formula, space group, case, method, remark, result
amorphous HfO2 between TaN(001) electrodes with 4.8 more O per nm², -, N atom (bonded to 5 Ta at 2.02 to 2.32 Å; 2.3 Å from the defect's centre; 1.4 Å into the electrode from the electrode's outer plane) at interstitial O (3.2 Å into the electrode from the electrode's outer plane) in a stack, r2SCAN ΔSCF, "atoms' shifts narrowly missed their lab check; one small model of the interface; the stack has a lower, rebuilt form; includes a wider rearrangement of the stack", N 1s core-level shift relative to the same atom in the defect-free structure -1.16 eV
amorphous Ta2O5 sandwiched between TiN(001) electrodes with 5.2 additional O atoms/nm², -, N atom (bonded to 4 Ti at 2.08 to 2.17 Å and 1 Al at 2.09 Å; bonded to the added Al; in the electrode's outer plane) at Al on Ti's site (0.3 Å outside the electrode's outer plane) in a stack, r2SCAN ΔSCF, atoms' shifts narrowly missed their lab check; one small model of the interface, N 1s core-level shift relative to the same atom in the defect-free structure -0.17 eV
wurtzite GaN, P63mc, "interstitial Au, charge +1, atom: N with 3 Ga at 1.90 to 2.04 Å and 1 Au at 1.97 Å, 2.0 Å from the defect", HSE06 ΔSCF on r2SCAN geometries, such values missed their lab check, N 1s BE shift vs. pristine crystal 0.04 eV
OCH3-terminated α-cristobalite SiO2(101) (4.9 OCH3/nm²), -, "N atom (in C6H6N; bonded to H and C, and to C of the surface; accepting an H bond from O, donating an H bond to O) of reacted aniline (split into C7H9N (with CH3 from the slab, with no bond to the surface) and H (on O)), coverage 0.61 per nm²", HSE06 ΔSCF on r2SCAN+rVV10 geometries, not checked against measurements; other products may be lower, ΔBE(N 1s) vs. N bonded to 2 H and C in C6H5NH2(g) -1.29 eV